Computed values

clean (0001) surface of cobalt, S atom (in CH3S; bonded to C, and to 3 Co of the surface) of reacted MeSH (split into CH3S (on Co) and H (on Co)), areal coverage of 1.19 per square nanometer
functional: PBEsol ΔSCF on r²SCAN+rVV10 geometries
remark: not checked against measurements; other products may be lower
core-level S 2p3/2 binding-energy shift (relative to S bonded to H and C in gaseous MeSH, after adding the adsorbate-free surface's work function): -1.98 eV

an isolated pair of neutral F and Ca atoms, lowest electronic state found, the interaction energy over the bare nuclei's repulsion
functional: scalar-relativistic r²SCAN
remark: not checked against measurements
screening function Φ(R = 0.125 Å): 0.442
screening function Φ(R = 0.15 Å): 0.389
screening function Φ(R = 0.2 Å): 0.303
screening function Φ(R = 0.25 Å): 0.237
screening function Φ(R = 0.3 Å): 0.189
screening function Φ(R = 0.35 Å): 0.155

an N vacancy near the interface of Si3N4 on Si(001), 3.7 Å into the amorphous Si3N4 from interface 1, total charge +1, reaction: the N vacancy + H2 → 2 H on its cations
functional: HISS + transition-state theory with a kT/h prefactor
remark: one path at one site in one model; a route with other bond changes is lower; not checked against measurements
common logarithm of the forward rate coefficient in s⁻¹, with zero-point correction, at 125 °C: -8.7
common logarithm of the forward rate coefficient in s⁻¹, with zero-point correction, at 400 °C: 0.3
log10 of the reverse-reaction rate per second with zero-point vibrational energy correction, 125 °C: -22.7
log10 of the reverse-reaction rate per second with zero-point vibrational energy correction, 400 °C: -7.9

anion-substituted WZ AlN ([P] = 4.17% of anions), monodomain state, Al₄₈P₂N₄₆ cell at its equilibrium lattice parameters
functional: r²SCAN+rVV10
e33 (clamped-ion): -0.44 C/m2
internal-strain part of the piezoelectric stress constant e33: 1.95 C/m2
clamped-ion elastic stiffness C33: 458 GPa

bare Cu(111), ordered monolayer of the phosphonic acid C11H25O3P (R-PO(OH)2 → RPO3H* + ½ H2, R = undecyl), 4.55 molecules per nm², 1 per cell
functional: rev-vdW-DF2
remark: not checked against measurements
reaction energy per molecule relative to the uncoated surface and gas-phase molecules (negative = favorable): -2.15 eV
area-normalised energy of reaction between the uncoated substrate and the vapour (negative when exothermic): -9.8 eV/nm²
work function of the bare surface: 5.06 eV

tetragonal P42/nmc ZrO₂ with Ce substituting 9.38% of the cations, zero pressure, one Zr₂₉Ce₃O₆₄ SQS
functional: r²SCAN+rVV10
remark: this method missed its lab check
energy difference from the polar Pca2_1 phase, E − E(Pca2_1): 8.2 meV per formula unit

oxygen-deficient Mg-doped rutile TiO₂ (1 Ti-site Mg and 1 O vacancy in 8 f.u.), lowest-energy configuration found, (110) film coherently strained to RuO₂, space group P1
functional: PBEsol
remark: not checked against measurements; for one orientation of the dopants
lowest Γ-point optical phonon frequency (23-atom cell, no LO-TO splitting): 46 cm^-1
maximum zone-center optical frequency ω_max for the 23-atom cell excluding LO-TO splitting: 845 cm^-1

aqueous cleavage of the Si-O bond of Si(OH)-O at a corner of the cube Si8O12, whose other corners bear H (a cluster model of SiO2) by HF with H3O⁺, reactants plus 3 explicit H2O, preformed etchant complex conc. 1 M, associative mechanism
functional: ωB97M-V/SMD//B3LYP-D4
remark: this method missed its lab check
reactant complex (RC) electronic energy relative to infinitely separated reactants: -35.5 kJ/mol
ΔE_elec of TS1 (Si–F formation, H transfer) vs. separated reactants: 25.8 kJ/mol
electronic energy change from the separated reactants to the first intermediate (adduct): -64.1 kJ/mol
electronic energy of the hydrogen-transfer transition state (TS2) referenced to the infinitely separated reactants: -45.8 kJ/mol
E_elec rel. to isolated reactants (2nd intermediate, adduct): -45.1 kJ/mol
E_elec of the Si–O cleavage/H-transfer transition state TS3 relative to the sum of the isolated reactant energies: -8.9 kJ/mol

the first intermediate in the aqueous cleavage of the Ga-P bond of Ga(OH)2(H2O)-PH2 (a cluster model of GaP) by HBr, 3 further explicit waters, etchant at 1 mol/L, its parts already together, a path on which the metal first binds the new group; at this point: with the bond whole and a new group other than water on the metal
functional: ωB97M-V/SMD//B3LYP-D4
Ga-P Wiberg bond order (bond to the leaving group): 0.95
IAO net charge q(Ga) of the central atom: 0.89 e
IAO-derived partial atomic charge on the P being displaced: -0.20 e
Ga-Br WBO (newly formed bond): 0.85

H-terminated Si(001)-(2×1) except at the reaction site, reaction SnH4(g) → SnH3* + H* (dissociative adsorption) at the two atoms of one dimer (bare Ge and bare Ge), 2.36 nm² slab cell
functional: r²SCAN+rVV10
remark: not checked against measurements
adsorption energy before reaction (negative if bound): -0.51 eV
reaction energy relative to the separated reactants: -2.20 eV

N on O's site in amorphous In-Zn oxide (In:Zn = 2:1), at an O site originally bonded to In at 2.05 Å, In at 2.11 Å, In at 2.13 Å
functional: r2SCAN
remark: a learned potential made the glass; not checked against measurements, and a related check on crystals missed; a single hole may be bound too weakly; one site in one model
correlation energy U: 0.36 eV

SiO₂ (amorphous, densified), one Ar atom, transition state at a single cell's bottleneck: centre to nearest atom of the empty glass 1.9 Å, ring composition 8 Si and 8 O, shortest guest–glass separation Ar···O 2.49 Å
functional: r²SCAN+rVV10
remark: the glass is a bond-switching model
maximum guest harmonic frequency in the frozen-host approximation: 280 cm^-1
2nd highest harmonic vibrational wavenumber of the guest in the rigid glass: 170 cm^-1

Pca2₁ ZrO₂ with Gd on 12.5% and Ta on 12.5% of the cation sites, zero pressure, one Zr₂₄Gd₄Ta₄O₆₄ SQS
functional: HSE06
εr^S (static, mean): 28.1
low-frequency dielectric constant along [100], the long axis, at constant strain: 22.1
constant-strain static dielectric constant, b-axis component: 30.0
polar-axis (c) static dielectric constant, strain-clamped: 32.0

wet-etch step in which aqueous HF₂⁻ breaks the Si-H bond of the silicon model cluster SiH(SiH₃)₂-H, 1 further explicit water, etchant at 1 mol/L, associative path
functional: ωB97M-V/SMD//B3LYP-D4
remark: this method missed its lab check; the change with temperature is unreliable; B3LYP-D4 and ωB97M-V disagree, so the saddle may be misplaced; with so few waters the separated reactants lie too high, so the etchant seems too reactive
effective activation Gibbs energy at 80 °C (maximum rise above the lowest preceding minimum, reactants included): 90.9 kJ/mol
per-bond log10 TST rate (rate in s⁻¹) for 1 M etchant at T = 80 °C: -0.6

isolated system of one neutral lithium atom and one neutral oxygen atom, spin-polarized (unrestricted), lowest state found
functional: scalar-relativistic r²SCAN
Nα − Nβ at R = 0.25 Å: 1
Nα − Nβ at R = 0.3 Å: 1
Nα − Nβ at R = 0.35 Å: 1
Nα − Nβ at R = 0.4 Å: 1
Nα − Nβ at R = 0.45 Å: 1
Nα − Nβ at R = 0.5 Å: 1

TiAl₃ (I4/mmm, No. 139), interstitial boron (Bᵢ) diffusion, (001) in-plane diffusion, highest-lying saddle configuration, boron neighboured by 4 Al and 2 Ti
functional: r2SCAN
remark: rough, from a coarse k-mesh
relaxation volume: 9.7 Å3

bare W(110), reaction SiMe(NMe2)3 → SiMe(NMe2)2* + NMe2* (SiMe(NMe2)3 = tris(dimethylamino)(methyl)silane), 1.13 nm² cell, gas at 10 Pa
functional: transition-state theory on r²SCAN+rVV10
remark: this method missed its lab check on sticking probabilities
log10 of the forward prefactor in s⁻¹ at 250 °C, with the adsorbed state as the initial state: 12.4
lg(k/s⁻¹) for the reaction starting from the adsorbed state, 250 °C: 12.5
log10 kr (reverse reaction, kr in s⁻¹) at 250 °C: -5.9
log10 of the reactive uptake coefficient at 250 °C: 0.0

the reaction CH2C(O)CHCHCHC* + O* → CH2C(O)CCHCHC* + OH* on Rh(211)
functional: harmonic transition-state theory on RPBE//rev-vdW-DF2
common logarithm of the rate constant of the forward reaction in s⁻¹ per site, at 200 °C and unit coverages: -0.4
common logarithm of the rate constant of the forward reaction in s⁻¹ per site, at 300 °C and unit coverages: 1.9
common logarithm of the rate constant of the forward reaction in s⁻¹ per site, at 400 °C and unit coverages: 3.5
common logarithm of the rate constant of the back reaction in s⁻¹ per site, at 300 °C and unit coverages: 0.0

Si(100)-(2×1) with two Cl atoms per dimer, one at each end, F atom (bonded to Si of the surface; one of 3 alike) of reacted ClF3 (split into Cl (on Si) and 3 × F (on Si)), areal coverage of 0.85 per square nanometer
functional: PBEsol ΔSCF on r²SCAN+rVV10 geometries
remark: not checked against measurements; other products may be lower
F 1s core-level shift vs. the mean of the non-equivalent Cl-bonded F sites in gaseous ClF₃: -1.53 eV

bare platinum(111), MoO2Cl2 adsorbed on a full inhibitor layer of butanethiol (bound by BuSH → C4H9S* + ½ H2; 5.4 per nm²), lateral cell area: 1.67 nm²
functional: optB88-vdW//r²SCAN+rVV10
remark: not checked against measurements
molecular E_ads, negative for exothermic adsorption: -0.69 eV

[Fe(C₃H₄N₂)(H₂O)₅]³⁺(aq) + C₃H₄N₂(aq) ⇌ [Fe(C₃H₄N₂)₂(H₂O)₄]³⁺(aq) + H₂O, ligand, in any protonation state: imidazole
functional: PBE0-D3(BJ)/SMD//B3LYP-D4 with 12 explicit outer waters
remark: the same calculation in ωB97M-V/SMD missed its lab check; the method's mean absolute error on like measurements is 2.2 log units
binding constant expressed as log10 K at 25 °C: 5.0

aqueous Si-N acid hydrolysis of Si(NH₂)(OH)₂-NHSiH₃ (SiN cluster model) with H₃O⁺, associative pathway, 3 additional explicit waters, etchant concentration 1 mol/L
functional: ωB97M-V/C-PCM//B3LYP-D4
remark: this method missed its lab check
reactant-complex free energy at 25 °C, referenced to the free reactants: -20.2 kJ/mol
free energy of the Si–O bond-forming transition state TS1 relative to the isolated reactants at 25 °C: -4.5 kJ/mol
G(first intermediate, adduct) − G(separated reactants) at 25 °C: -11.0 kJ/mol
G(INT2, adduct) − G(separated reactants) at 25 °C: 9.0 kJ/mol
free energy of the H-transfer transition state TS3 relative to the isolated reactants at 25 °C: 4.6 kJ/mol
ΔG(INT3, adduct) vs. separated reactants at 25 °C: -43.6 kJ/mol

pristine MgO(100), Cl atom (bonded to Mo, and to Mg of the surface) of intact adsorbed MoO2Cl2, areal coverage of 0.71 per square nanometer
functional: PBEsol ΔSCF on r²SCAN+rVV10 geometries
remark: its lab check passed, but had no case like this; a bond of the surface opens
Cl 2p3/2 BE (vs. E_vac of the adsorbate-free surface, one-point calibration to experiment): 203.25 eV

polar o-Hf₀.₅Zr₀.₅O₂ with 6.25% of the cations replaced by Gd and 1.56% of the O sites left vacant as compensation, zero stress, single Hf₁₅Zr₁₅Gd₂O₆₃ SQS, homogeneous polarization switching via the tetragonal phase
functional: r²SCAN+rVV10
remark: this method missed its lab check; the tetragonal structure is distorted; real films switch at far lower fields
Ec,int from the path's maximum slope, forward direction: 11.2 MV/cm
theoretical intrinsic coercivity from the steepest slope of the polarization-reversal path, backward: 7.9 MV/cm